With r²SCAN+D3(BJ)-ATM, we obtain for 1T-niobium disulfide a density of states within about 0.4 eV of the Fermi level of 0.522 states/eV per atom.
With r²SCAN, we obtain for TiTa2Mo6 (#162) a density of states within about 0.4 eV of the Fermi level of 0.666 states/eV per atom.
Calculations on an Ag_Ni center (next to 4 Mn, 4 Ni and 4 Pt) in Mn3Co2Pt3Ni4 (#99) (Ag doping level: 25%) with r²SCAN yield a density of states within about 0.4 eV of the Fermi level of 0.564 states/eV per atom, a spin polarisation near the Fermi level of -38.95 %, a net spin moment of the cell of 18.44 μB and a largest spin moment on one atom of 4.116 μB.
Calculations on a W_Nb^0 center in TaNb2WS8 (#44) (24-atom supercell) with MS-B86bl (remark: doubtful: the cells may differ in a second way, such as a distortion that only some of them made, so their differences needn't come from the stated change) yield a density of states within about 0.4 eV of the Fermi level of 0.476 states/eV per atom.